Simulation summary

Crystal	Space group	Functional	Remark	Result
ordered CdSn₀.₅Ge₀.₅As₂	I4̄2m	PET-MAD-S 1.6 (machine-learned potential)	-	shear modulus (Hill average) 26.59 GPa; Young's modulus (Hill average) 69.07 GPa; elastic constant C11 78.16 GPa; elastic constant C12 45.28 GPa; elastic constant C13 45.87 GPa; elastic constant C33 85.44 GPa
TaNb2AsP2	Imm2	PET-OMAD-S (machine-learned potential)	-	shear modulus (Hill average) 91.95 GPa; Young's modulus (Hill average) 235.4 GPa; Poisson's ratio (Hill average) 0.280; longitudinal speed of sound in a polycrystal 5.890 km/s; transverse speed of sound in a polycrystal 3.256 km/s; elastic Debye temperature 428.0 K
La3Zn3Si2Ge	R32	PET-OMAD-S (machine-learned potential)	-	shear modulus (Hill average) 47.30 GPa; Young's modulus (Hill average) 117.3 GPa; highest zone-centre vibration of the computed cell 330.4 cm⁻¹; energy of mixing from LaZnSi and LaZnGe in the P-6m2 structure -1.849 meV/atom; Poisson's ratio (Hill average) 0.240; longitudinal speed of sound in a polycrystal 4.703 km/s
InNaS₂	R3m	PET-MAD-S 1.6 (machine-learned potential)	-	shear modulus (Hill average) 23.11 GPa; Young's modulus (Hill average) 60.31 GPa; elastic constant C11 103.5 GPa; elastic constant C12 41.35 GPa; elastic constant C13 20.12 GPa; elastic constant C33 96.22 GPa
Y₃ZnC	Pm3̄m	GGA-PBEsol	-	shear modulus (Hill average) 40.23 GPa; Young's modulus (Hill average) 102.6 GPa; elastic constant C11 127.4 GPa; elastic constant C12 50.38 GPa; elastic constant C44 41.43 GPa; Drude plasma energy (mean over directions) 2.507 eV
SnCdCuAgS₄	I4̄	PET-OMat-S (machine-learned potential)	-	shear modulus (Hill average) 19.01 GPa; Young's modulus (Hill average) 51.28 GPa; elastic constant C11 68.74 GPa; elastic constant C12 46.40 GPa; elastic constant C13 50.42 GPa; elastic constant C33 77.55 GPa
Nb₃K₂RbO₉	P3m1	PET-MAD-S 1.6 (machine-learned potential)	-	shear modulus (Hill average) 34.59 GPa; Young's modulus (Hill average) 93.24 GPa; highest zone-centre vibration of the computed cell 817.9 cm⁻¹; energy of mixing from KNbO3 and RbNbO3 in the R3m structure 2.013 meV/atom; Poisson's ratio (Hill average) 0.348; longitudinal speed of sound in a polycrystal 5.512 km/s
ZnIr2S4	Fd-3m	PET-OMAD-S (machine-learned potential)	-	shear modulus (Hill average) 52.00 GPa; Young's modulus (Hill average) 135.2 GPa; elastic constant C11 179.7 GPa; elastic constant C12 79.61 GPa; elastic constant C44 53.34 GPa; Poisson's ratio (Hill average) 0.300
Ta₂VTiO₈	Imm2	MACE-MPA-0 (machine-learned potential)	-	shear modulus (Hill average) 74.30 GPa; Young's modulus (Hill average) 196.1 GPa; highest zone-centre vibration of the computed cell 787.6 cm⁻¹; energy of mixing from TiTaO4 and VTaO4 in the I41md structure -39.84 meV/atom; Poisson's ratio (Hill average) 0.319; longitudinal speed of sound in a polycrystal 6.333 km/s
Ti2Ni2Ga	Cmmm	SevenNet-l3i5 (machine-learned potential)	doubtful: it relaxed to a cell whose proportions differ from the given one's by over 8%	shear modulus (Hill average) 45.66 GPa; Young's modulus (Hill average) 124.1 GPa; Poisson's ratio (Hill average) 0.359; longitudinal speed of sound in a polycrystal 5.459 km/s; transverse speed of sound in a polycrystal 2.563 km/s; elastic Debye temperature 360.6 K
Cs2KLa3TeSe5	Cm	GGA-PBEsol	-	shear modulus (Hill average) 17.57 GPa; Young's modulus (Hill average) 44.59 GPa; highest zone-centre vibration of the computed cell 159.6 cm⁻¹; energy of mixing from Cs2KLa3Te6 and Cs2KLa3Se6 in the C2/m structure 4.572 meV/atom; Poisson's ratio (Hill average) 0.269; longitudinal speed of sound in a polycrystal 3.366 km/s
AgCd2GaSe2S2	Fmm2	MACE-MPA-0 (machine-learned potential)	-	shear modulus (Hill average) 15.40 GPa; Young's modulus (Hill average) 41.66 GPa; highest zone-centre vibration of the computed cell 287.4 cm⁻¹; energy of mixing from AgCd2GaS4 and AgCd2GaSe4 in the I-42m structure 6.219 meV/atom; Poisson's ratio (Hill average) 0.353; longitudinal speed of sound in a polycrystal 3.690 km/s
PbSnHg₂P₄	I4̄	PET-OMat-S (machine-learned potential)	-	shear modulus (Hill average) 25.67 GPa; Young's modulus (Hill average) 65.77 GPa; elastic constant C11 71.84 GPa; elastic constant C12 38.80 GPa; elastic constant C13 39.63 GPa; elastic constant C33 70.79 GPa
ScCsSe₂	C2/c	PET-OMAD-S (machine-learned potential)	-	shear modulus (Hill average) 5.31 GPa; Young's modulus (Hill average) 13.70 GPa; Poisson's ratio (Hill average) 0.290; longitudinal speed of sound in a polycrystal 2.198 km/s; transverse speed of sound in a polycrystal 1.195 km/s; elastic Debye temperature 118.6 K
TaScCa₂O₆	P4/mmm	GGA-PBEsol	-	shear modulus (Hill average) 91.96 GPa; Young's modulus (Hill average) 233.2 GPa; elastic constant C11 275.3 GPa; elastic constant C12 140.2 GPa; elastic constant C13 77.05 GPa
W₅Ta₄	P3̄m1	PET-OMat-S (machine-learned potential)	-	shear modulus (Hill average) 80.17 GPa; Young's modulus (Hill average) 216.6 GPa; elastic constant C11 345.4 GPa; elastic constant C12 189.0 GPa; elastic constant C13 191.4 GPa; elastic constant C33 348.6 GPa
WPbBaO₆	P312	GGA-PBEsol	-	shear modulus (Hill average) 26.94 GPa; Young's modulus (Hill average) 72.40 GPa; elastic constant C11 164.7 GPa; elastic constant C12 102.5 GPa; elastic constant C13 44.35 GPa
Cu3Sc3SeS5	P31m	r²SCAN	-	shear modulus (Hill average) 7.01 GPa; Young's modulus (Hill average) 20.30 GPa; elastic constant C11 94.32 GPa; elastic constant C12 59.44 GPa; elastic constant C13 49.57 GPa
Sr4P2HBr	R-3m	GGA-PBEsol	-	shear modulus (Hill average) 18.38 GPa; Young's modulus (Hill average) 45.41 GPa; elastic constant C11 64.97 GPa; elastic constant C12 23.30 GPa; elastic constant C13 18.60 GPa
KNaHgTe2	I-4m2	vdW-DF3-opt1	-	shear modulus (Hill average) 6.59 GPa; Young's modulus (Hill average) 17.93 GPa; elastic constant C11 40.22 GPa; elastic constant C12 11.40 GPa; elastic constant C13 13.14 GPa; elastic constant C33 37.63 GPa
KRbFrH₃	C2/m	PET-MAD-S 1.6 (machine-learned potential)	-	shear modulus (Hill average) 9.45 GPa; Young's modulus (Hill average) 23.11 GPa; highest zone-centre vibration of the computed cell 725.8 cm⁻¹; energy of mixing from FrK2H3 and FrRb2H3 in the P-3m1 structure 1.496 meV/atom; Poisson's ratio (Hill average) 0.223; longitudinal speed of sound in a polycrystal 2.771 km/s
Ga4AlAs2N3	P1	PET-OMat-S+D3(BJ) (machine-learned potential)	-	shear modulus (Hill average) 69.87 GPa; Young's modulus (Hill average) 174.3 GPa; highest zone-centre vibration of the computed cell 610.3 cm⁻¹; energy of mixing from Ga4AlN5 and Ga4AlAs5 in the I-4 structure 185.7 meV/atom; Poisson's ratio (Hill average) 0.247; Vickers hardness (empirical estimate) 10.55 GPa
ScLaF₆	Fm3̄m	SevenNet-l3i5 (machine-learned potential)	-	shear modulus (Hill average) 24.82 GPa; Young's modulus (Hill average) 68.20 GPa; elastic constant C11 200.1 GPa; elastic constant C12 35.34 GPa; elastic constant C44 7.69 GPa; Poisson's ratio (Hill average) 0.374
Ge₂SO₃	P2₁	HSE	-	shear modulus (Hill average) 23.28 GPa; Young's modulus (Hill average) 52.20 GPa; highest zone-centre vibration of the computed cell 950.3 cm⁻¹; energy of mixing from GeO2 and GeS2 in the P41212 structure 37.48 meV/atom; Poisson's ratio (Hill average) 0.121; longitudinal speed of sound in a polycrystal 3.941 km/s
MoZr₄HfN₆	P3m1	PET-MAD-S 1.6 (machine-learned potential)	-	shear modulus (Hill average) 156.5 GPa; Young's modulus (Hill average) 382.6 GPa; elastic constant C11 451.2 GPa; elastic constant C12 116.5 GPa; elastic constant C13 109.8 GPa; elastic constant C33 491.1 GPa
Cs2SeCl4Br2	I4/mmm	WC	-	shear modulus (Hill average) 7.96 GPa; Young's modulus (Hill average) 19.80 GPa; elastic constant C11 24.43 GPa; elastic constant C12 6.20 GPa; elastic constant C13 8.95 GPa
Ba2SbBr	P4/mmm	MACE-MPA-0 (machine-learned potential)	-	shear modulus (Hill average) 15.50 GPa; Young's modulus (Hill average) 38.63 GPa; elastic constant C11 40.42 GPa; elastic constant C12 22.68 GPa; elastic constant C13 5.51 GPa; elastic constant C33 83.02 GPa
ordered In₀.₅Al₀.₅Ag₃	P4/mmm	PET-MAD-S 1.6 (machine-learned potential)	-	shear modulus (Hill average) 18.66 GPa; Young's modulus (Hill average) 51.92 GPa; elastic constant C11 108.5 GPa; elastic constant C12 53.64 GPa; elastic constant C13 76.51 GPa; elastic constant C33 86.08 GPa
TaIrSi	F-43m	WC	-	shear modulus (Hill average) 87.30 GPa; Young's modulus (Hill average) 232.0 GPa; elastic constant C11 310.6 GPa; elastic constant C12 184.1 GPa; elastic constant C44 108.3 GPa
Ga₂SrS₄	I422	PET-MAD-S 1.6+D3(BJ) (machine-learned potential)	-	shear modulus (Hill average) 26.43 GPa; Young's modulus (Hill average) 65.54 GPa; elastic constant C11 66.62 GPa; elastic constant C12 25.69 GPa; elastic constant C13 20.73 GPa; elastic constant C33 120.3 GPa
Pt3Cd	P-6m2	PET-OMat-S (machine-learned potential)	-	shear modulus (Hill average) 41.28 GPa; Young's modulus (Hill average) 115.3 GPa; elastic constant C11 239.1 GPa; elastic constant C12 153.4 GPa; elastic constant C13 147.7 GPa; elastic constant C33 299.5 GPa
GaIn₆As₇	R3m	PET-MAD-S 1.6 (machine-learned potential)	-	shear modulus (Hill average) 25.58 GPa; Young's modulus (Hill average) 66.63 GPa; elastic constant C11 95.25 GPa; elastic constant C12 39.06 GPa; elastic constant C13 32.61 GPa; elastic constant C33 107.3 GPa